{"formula": "wurtz-stannite CdCu₂SiS₄", "xc": "vdW-DF3-opt2", "formation energy [eV/atom]": -0.56}
{"formula": "1T-CrTe2", "sg": "P-3m1", "xc": "r2SCAN", "volume [Å³/atom]": 26.8}